DFT results

Calculations on gaseous As(O)H2⁻ (singlet, anion of: dihydridooxoarsenic) with ωB97X-D3(BJ) yield a Hirshfeld charge on the As atom of -0.13 e, a Hirshfeld charge on the O atom of -0.63 e and a Hirshfeld charge on each H atom of -0.12 e.
With a collision-limit estimate on PBE0-D3(BJ), we obtain for the gas-phase reaction RhCp(CO)(CNMe) → RhCp(CNMe) + CO (CNMe: methyl isocyanide) (remark: not checked against measurements; a ground state's spin is unsure) a log10 of an upper bound on the high-pressure rate constant in s⁻¹ (200 °C) of -8.7, a log10 of an upper bound on the high-pressure rate constant in s⁻¹ (300 °C) of -4.0 and a log10 of an upper bound on the high-pressure rate constant in s⁻¹ (400 °C) of -0.7.
With HSE06 hybrid DFT, we obtain for the Zn-Zn pair (Zn<sub>Ga</sub>–Zn<sub>Ga</sub>) in InGaZnO<sub>4</sub> (indium gallium zinc oxide) (#10) (Ga and Zn ordered in rows, charge +1, spin 3/2, about Cs symmetry, nucleus: O with 2 Ga at 1.91 to 2.15 Å and 2 Zn at 1.98 to 2.01 Å, 4.32 Å from the atom with the most spin, mean of 2 alike) (remark: the sign means little, as η is near 1) a quadrupole coupling eQVzz/h of ¹⁷O of -2.56 MHz and a field-gradient asymmetry η of 0.96.
Calculations on neutral Si–Sn bond hydrolysis in SiH<sub>2</sub>(OH)–SnH<sub>3</sub> (SiGeSn cluster model) in water (3 additional explicit water molecules, pure water, direct pathway without an adduct) with DLPNO-CCSD(T)/CBS//B3LYP-D4 plus ωB97M-V/SMD solvation (remark: this method missed its lab check) yield a Gibbs energy barrier at 25 °C (largest rise from the reactants or any minimum reached first) of 65.3 kJ/mol and a log10 of the Eyring rate per bond in s⁻¹ (25 °C, in pure water) of 1.4.